Computed values

According to HSE06 on r²SCAN+rVV10 geometries, a free-standing (001) film of 6 cation layers cut from tetragonal (P42/nmc) ZrO2 (indexed on a 3.6 × 3.6 × 5.2 Å cell, with 1 × (3 O replaced by 2 N) on each face per 26 Å² cell) (remark: not checked against measurements; the bare film is only metastable; it may have no barrier to the lower form; only metastable) has an energy change from the bare film (per 3 O replaced by 2 N, taking up NH3 and giving off H2O, negative if favorable) of 5.836 eV and a change in ionisation energy from the bare film (from the bulk band edge, mean of both faces) of -2.16 eV.

At the r²SCAN+rVV10 level, an unsupported 8-cation-layer (101) slab cleaved from ferroelectric o-HfO2 (Pca21) (top and bottom surfaces each with 1 adsorbed NH3 per 36 Å² cell, polar direction c) (remark: not checked against measurements; includes the effect of the field from its faces' net charge; the bare film is only metastable; it may have no barrier to the lower form; only metastable) shows an energy change from the bare film (per NH3 taken up, negative if favorable) of -1.894 eV.

According to LDA on r²SCAN+rVV10 geometries, an unsupported 6-cation-layer (100) slab cleaved from ferroelectric o-Hf0.5Zr0.5O2 (Pca21) (polar c axis, alternating Hf/Zr planes, 2 × (O → NH) per 26 Å² surface cell on each side) (remark: not checked against measurements; the bare film is only metastable) has an energy change from the bare film (per O replaced by NH, taking up NH3 and giving off H2O, negative if favorable) of 0.946 eV.